{"formula": "hydroxylated monoclinic HfO2(-111), with 2.3 terminal OH and 2.3 bridging OH per nm²", "case": "band of the torsion of CH3 bonded to C (mixed with the skeletal bend at Ga bonded to two C and two O; one mode per cell) at the reacting site after the step O-H* + GaEt3 → O-GaEt2* + C2H6, 1.3 nm² cell", "xc": "r2SCAN+rVV10", "remark": "such values missed their lab check in r2SCAN+rVV10; the product may have lower forms", "harmonic frequency [cm⁻¹]": 313}
{"formula": "(101) surface of α-cristobalite SiO₂ with 4.9 Q³ silanols/nm²", "case": "band of the O-H stretch of weakly hydrogen-bonded OH bonded to Si (the lower in wavenumber of 2 such; 2 modes per cell) at the reacting site before the step O-H* + SiMe2(NMe2)2 → O-SiMe(NMe2)2* + CH4, A_cell = 1.6 nm²", "xc": "DFT-PBEsol", "remark": "such values missed their lab check in r2SCAN+rVV10", "intensity-weighted mean harmonic frequency [cm⁻¹]": 3492}
{"formula": "hydroxylated (0001) surface of α-Al₂O₃ at a bridging OH coverage of 15.3 nm⁻²", "case": "gain peak (mostly the antisymmetric C-H stretch of CH2 bonded to two C) in the infrared difference spectrum (after less before, reacting groups only, field normal to the surface, 20 cm-1 line width) of the step O-H* + Ru(EtCp)2 → O-Ru(EtCp)* + EtCpH, A_cell = 1.4 nm²", "xc": "r2SCAN+rVV10", "remark": "such values missed their lab check in r2SCAN+rVV10; the product may have lower forms", "harmonic frequency [cm⁻¹]": 3004}
{"formula": "otherwise H-covered Si(001)-2×1", "case": "band of the umbrella of SiH3 bonded to Ge (one mode per cell) at the reacting site after the step SiH3CH3(g) → SiH3* + CH3* (at the two atoms of one dimer (bare Si and bare Ge)), 2.4 nm² cell", "xc": "DFT-PBEsol", "remark": "the product may have lower forms", "harmonic frequency [cm⁻¹]": 802}
{"formula": "amorphous InGaZnO₄ with a surface OH density of 6.9 nm⁻²", "case": "band of the skeletal bend at C bonded to three C and N (mixed with the rock of CH3 bonded to C; the highest in wavenumber of 3 such; one mode per cell) at the reacting site before the step O-SiH2(NHtBu)* + H2O → O-SiH2(OH)* + tBuNH2 (earlier: SiH2(NHtBu)2 binds at O-H and loses NHtBu as tBuNH2), A_cell = 1.2 nm²", "xc": "DFT-PBEsol", "remark": "such values missed their lab check in r2SCAN+rVV10; one small patch, and a learned potential made the glass", "harmonic frequency [cm⁻¹]": 437}
{"formula": "zincblende gallium monoarsenide", "sg": "F-43m", "case": "Si_As–Ga_As complex, charge -1, Cs symmetry, local vibrational mode: the highest of 3", "xc": "DFT-r2SCAN", "remark": "the structure may be metastable in r2SCAN; a nearby empty level may soften the modes too much", "harmonic vibrational frequency [cm⁻¹]": 390, "harmonic frequency calculated in the 64-atom host supercell with one k-point [cm⁻¹]": 390, "harmonic wavenumber for ²⁸Si → ³⁰Si isotopic substitution at the Si atom of the defect [cm⁻¹]": 379}
{"formula": "ordered Hf₀.₅Zr₀.₅O₂", "sg": "Pc", "case": "N_O–Mg_Hf complex, polar orthorhombic phase, Hf and Zr in alternate (001) planes, charge +3, at a 3-fold site of O, C1 symmetry, local vibrational mode: the 3rd highest of 3", "xc": "DFT-r2SCAN", "remark": "its lab check passed, but had no case like this", "harmonic vibrational frequency [cm⁻¹]": 862, "harmonic frequency ω with nitrogen-15 substituted for the defect's nitrogen-14 atom [cm⁻¹]": 857}
{"formula": "bare Mo(110)", "case": "band of the symmetric Mo-Si stretch of SiH bonded to four Mo (one mode per cell) at the reacting site after the step SiH2* → SiH* + H* (earlier: SiH4 dissociates at its bond to H, then the fragment gives H to the face), 1.1 nm² cell", "xc": "r2SCAN+rVV10", "remark": "such values missed their lab check in r2SCAN+rVV10; the product may have lower forms", "harmonic frequency [cm⁻¹]": 400, "harmonic band position after H → D exchange [cm⁻¹]": 394}
{"formula": "bare Ru(0001)", "case": "band of the Ru-C stretch of CH bonded to two C and Ru (mixed with the skeletal bend at CH bonded to two C and Ru; one mode per cell) at the reacting site before the step C5H5* + H* → CpH (earlier: CpH dissociates at a bond to H), 1.0 nm² cell", "xc": "DFT-PBEsol", "remark": "such values missed their lab check in r2SCAN+rVV10", "harmonic frequency [cm⁻¹]": 409}
{"formula": "hydroxylated (-111) surface of monoclinic ZrO₂ with 4.5 bridging OH groups per nm²", "case": "band of the bend of OH bonded to Hf and two Zr (the lower in wavenumber of 2 such; one mode per cell) at the reacting site after the step O-HfCl3* + H2O → O-HfCl2(OH)* + HCl (earlier: HfCl4 binds at O-H and loses Cl as HCl), A_cell = 1.3 nm²", "xc": "rev-vdW-DF2", "remark": "such values missed their lab check in r2SCAN+rVV10; the product may have lower forms", "harmonic frequency [cm⁻¹]": 615}
{"formula": "bare Ir(111)", "case": "band of the Ir-H stretch of IrH bonded to 9 Ir (one mode per cell) at the reacting site after the step H2O → OH* + H* (H2O dissociates at a bond to H), 1.0 nm² cell", "xc": "rev-vdW-DF2", "remark": "such values missed their lab check in r2SCAN+rVV10; the product may have lower forms", "harmonic frequency [cm⁻¹]": 2067}
{"formula": "bare (110) surface of InAs", "case": "band of the Hf-Cl stretch of Cl bonded to Hf (the higher in wavenumber of 2 such; one mode per cell) at the reacting site after the step HfCl4 → HfCl3* + Cl*, A_cell = 1.6 nm²", "xc": "rev-vdW-DF2", "remark": "the product may have lower forms", "harmonic frequency [cm⁻¹]": 394}
{"formula": "bare (0001) surface of β-Si₃N₄", "case": "band of the antisymmetric C-H stretch of CH3 bonded to Si (the lower in wavenumber of 2 such; one mode per cell) at the reacting site after the step SiMe3(NMe2) → SiMe3* + NMe2*, A_cell = 1.5 nm²", "xc": "DFT-PBEsol", "remark": "such values missed their lab check in r2SCAN+rVV10; the product may have lower forms", "harmonic frequency [cm⁻¹]": 3023}
{"formula": "cubic scandium sesquioxide", "sg": "Ia-3", "case": "Hᵢ–F_O complex, charge -1, C1 symmetry, local vibrational mode: the 2nd highest of 3", "xc": "DFT-r2SCAN", "harmonic vibrational frequency [cm⁻¹]": 1253, "harmonic frequency calculated in the 80-atom host supercell with one k-point [cm⁻¹]": 1284, "ω_harm (defect H → D) [cm⁻¹]": 902}
{"formula": "hydroxylated hexagonal La2O3(0001), with 10.0 OH per nm²", "case": "band of the La-O stretch of O bonded to Hf and three La (the higher in wavenumber of 2 such; one mode per cell) at the reacting site after the step O-H* + O-HfCl3* → (O)2HfCl2* + HCl (earlier: HfCl4 binds at O-H and loses Cl as HCl), 1.2 nm² cell", "xc": "DFT-PBEsol", "remark": "such values missed their lab check in r2SCAN+rVV10; one of several forms of this termination; the product may have lower forms; less sure, as it couples to atoms that were held", "harmonic frequency [cm⁻¹]": 431}
{"formula": "4H-carborundum", "case": "vanadium-on-Si substitution next to a Si-on-C antisite defect, 4H polytype, charge +3, Cs symmetry, local vibrational mode: the 2nd highest of 4, mostly of atoms other than the defect's Si, in a phonon gap", "xc": "RPBE at r2SCAN's lattice", "remark": "its lab check passed, but had no case like this", "harmonic vibrational frequency [cm⁻¹]": 686}